Calculated properties

| crystal | symmetry | case | theory | result |
|---|---|---|---|---|
| theta-Al2O3 | C2/m | N-for-O substitution, charge 0, spin 1/2, on the O site with 3 Al at a mean 1.79 Å, about Cs symmetry | r2SCAN on HSE06 geometries | net spin on all the Al atoms 0.00 electrons; net spin on all the N atoms 0.84 electrons; net spin on all the O atoms 0.16 electrons |
| wurtzite AlN | P63mc | Al on N's site, charge +1, spin 3/2, about C3v symmetry | PBEsol on HSE06 geometries | net spin on all the Al atoms 2.12 electrons; net spin on all the N atoms 0.88 electrons |
| 4H-SiC | P63mc | Al on Si's site next to interstitial C, 4H polytype, charge 0, spin 1/2, on the quasi-cubic site of Si, about Cs symmetry | DFT-HSE06 | net spin on all the Al atoms 0.00 electrons; net spin on all the C atoms 0.77 electrons; net spin on all the Si atoms 0.23 electrons |
| diamond cubic Si | Fd-3m | Al on Si's site next to Ga on Si's site, charge -1, spin 1/2, about C3v symmetry | PBEsol on HSE06 geometries | net spin on all the Al atoms 0.20 electrons; net spin on all the Ga atoms 0.22 electrons; net spin on all the Si atoms 0.58 electrons |